First-principles data

formula & symmetry & method & net magnetization [Bohr magnetons per atom] \\
\hline
ScPdSn & P-62m, no. 189 & r²SCAN & 0.00 \\
NaCoSnO4 & P3 & r²SCAN & 0.00 \\